DFT results

Formula; Space group; Case; Method; Nuclear quadrupole coupling constant (NQCC) of gallium-69 [MHz]; Atomic spin population (Voronoi partitioning) [electrons]
wurtzite GaN; P63mc; interstitial Fe, charge +2, spin 2, about Cs symmetry, nucleus: Ga with 4 N at 1.93 to 1.98 Å, 4.06 Å from the atom with the most spin, mean of 2 alike; DD-PBE0 on HSE06 geometries; 17.3; 0.013